{"compound": "icosahedral boron arsenide (B6As)", "method": "r²SCAN", "net magnetic moment [μB/atom]": 0.00}
{"compound": "FeGa2O4", "space_group": "Imma", "method": "r2SCAN+U", "formation energy [eV/atom]": -1.98}
{"compound": "Ti2O3", "space_group": "Ia-3", "system": "j: 0.25, double counting: following, bands: r2scan, kelvin: 600", "lab value": "Ti2O3 (phase not stated): band gap 0.2 eV (semiconducting phase below 390 K)", "method": "r2SCAN+DMFT at 600 K with J = 0.25 eV, paramagnetic", "paramagnet's gap by DMFT [eV]": 0.0, "paramagnet's largest lasting local moment along one axis by DMFT [μB]": 0.86, "largest instantaneous local moment along one axis by DMFT [μB]": 1.29}
{"compound": "InTe2", "space_group": "P21/c", "method": "r2SCAN+rVV10", "density [g/cm³]": 5.86, "energy above competing phases [meV/atom]": 27, "cohesive energy [eV/atom]": 2.88}